First-principles data

- FrTmHgSe3 (Cmcm): r2SCAN+rVV10 hole effective mass along [100] 0.28 m0, hole effective mass along [001] 1.2 m0, hole effective mass along [010] 7.1 m0
- C20H15ClN2O (P-1): r2SCAN+rVV10 calculated bandgap energy 1.8 eV